When the reaction [C6H5S]* + Hf(NMe2)4 → NMe2* + [C6H5S]Hf(NMe2)3 (Hf(NMe2)4 = tetrakis(dimethylamido)hafnium) at a full inhibitor layer of benzenethiol (bound by PhSH + OH* → C6H5S* + H2O; 4.2 per nm²), less one molecule per cell, on amorphous HfO2 with 6.7 OH/nm² (simulation cell cross-section 1.19 nm²) is calculated with HSE06-D3(BJ)//r²SCAN+rVV10 (remark: not checked against measurements; from a constrained structure, not a true saddle; one patch of a glass that a learned potential made; the true top may be higher), the ΔE_TS (vs. separated reactants) is -0.67 eV and the E_a from the adsorbed state is 0.30 eV.

When the reaction OH* → O* + H* (ligand's decomposition on a metal; following H2O → OH* + H) on adsorbate-free Rh(111) (periodic surface cell, 0.99 nm²) is calculated with transition-state theory on rev-vdW-DF2//r²SCAN+rVV10 (remark: its electronic state is in doubt; r2SCAN+rVV10's magnetism here may be an artefact), the lg(k/s⁻¹) at 100 °C is 1.7, the lg(k/s⁻¹) at 200 °C is 4.1, the lg(k/s⁻¹) at 300 °C is 5.7 and the lg(k/s⁻¹) at 400 °C is 6.9.

We ran HSE06 on r²SCAN geometries on a Zn atom (bonded to 3 O; to 4 O without the defect; 1.93 Å from the defect) at an O vacancy (charge 0; the missing O was bonded to 2 Ga and 2 Zn; nearest metals Ga at 1.5 Å, Zn at 1.8 Å, Zn at 1.9 Å, Ga at 2.4 Å and Zn at 3.5 Å) in amorphous InGaZnO4 (cooled at 3 K/ps) (remark: such values missed their lab check; a learned potential made the glass) and found that its C_Q (e²qQ/h) of ⁶⁷Zn is 24.1 MHz.

When a (001)-oriented ZrSi2 surface (Cmcm, No. 63) (axes: 3.7 × 14.8 × 3.7 Å) is calculated with rev-vdW-DF2 (remark: not checked against measurements), the work function φ is 4.5 eV. Experiment gives ZrSi2 (Cmcm) a work function of 3.95 eV.